crystal, symmetry, system, method, result
In4P2AsSb, "R3m, #160", "(0001)-plane biaxial strain: +1.6%, cell clamped out of plane", GGA-PBE, mean distance to the nearest neighbour 2.656 Å; shortest distance from Sb to its first shell of neighbours 2.800 Å; longest distance from Sb to its first shell of neighbours 2.884 Å
GeBi2Se2Te2, "I-4m2, #119", at 2 GPa, GGA-PBE, change in volume -4.252 %
Li2Be2SiS, P4mm, -, GGA-PBE, energy of formation -0.39 eV per atom
Li2TaNbO6, R3, R3 order with 40% unlike pairs, DFT-LDA, energy relative to the R3 order with 70% unlike pairs 122.6 meV/atom